The Hf primary knock-on atom (PKA) in hafnium oxide (monoclinic baddeleyite structure, axes a < b < c, β = 99°, bonded to 7 O, 192-atom cell at 0 K, kicked about 3° off [-100], 46° from pointing at a bonded neighbour, on a line that passes 0.9 Å from the O atom 3.4 Å ahead) was studied in r²SCAN molecular dynamics (remark: not checked against measurements), where its stored energy of the relaxed damage for a recoil energy of 46.9 eV equals 11.92 eV and its stored energy of the relaxed damage for a recoil energy of 51.4 eV equals 11.93 eV.
The N primary knock-on atom (PKA) in disilicon dinitride oxide (sinoite structure, axes c < b < a, bonded to 3 Si, 200-atom cell at 0 K, kicked about 3° off [100], 59° from pointing at a bonded neighbour, on a line that passes 1.1 Å from the O atom 2.5 Å ahead) was studied in r²SCAN molecular dynamics (remark: not checked against measurements), where its stored energy of the relaxed damage for a recoil energy of 18.8 eV equals 10.40 eV and its stored energy of the relaxed damage for a recoil energy of 20.6 eV equals 10.40 eV.
Within RPBE on r²SCAN geometries, a recoiling N atom in BN (hexagonal BN structure, bonded to 3 B, 192-atom cell at 0 K, at r2SCAN+rVV10's lattice, kicked along [-0.1 -0.52 0.62 1], 77° from pointing at a bonded neighbour, on a line that passes 1.2 Å from the B atom 3.0 Å ahead, one trajectory after a recoil of 24.8 eV) (remark: not checked against measurements) is found to have a total formation energy of the relaxed residual defects of 8.90 eV.
Within RPBE on r²SCAN geometries, a recoiling Te atom in Sb2Te3 (tetradymite structure, bonded to 3 Sb, 140-atom cell at 0 K, at r2SCAN+rVV10's lattice, kicked about 3° off [000-1], 121° from pointing at a bonded neighbour, on a line that passes 2.2 Å from the Sb atom 4.8 Å ahead, one trajectory after a recoil of 10.9 eV) (remark: not checked against measurements) is found to have a total formation energy of the relaxed residual defects of 2.55 eV.
Within r2SCAN, a recoiling W atom in WSe2 (2H polytype, bonded to 6 Se, 150-atom cell at 0 K, at r2SCAN+rVV10's lattice, kicked along [0.69 0.31 -1 -0.51], 31° from pointing at a bonded neighbour, on a line that passes 1.3 Å from the Se atom 2.2 Å ahead, one trajectory after a recoil of 27.1 eV) (remark: not checked against measurements) is found to have a total formation energy of the relaxed residual defects of 9.30 eV.